First-principles data

Formula	Symmetry	System	Functional	E$_{vac}$ − E$_{CBM}$ [eV]
orthorhombic ZnBeS$_{2}$	Pna2$_{1}$	(110) surface, top layer BeS, then BeS, from the bulk band edges	hybrid DFT (HSE06)	2.33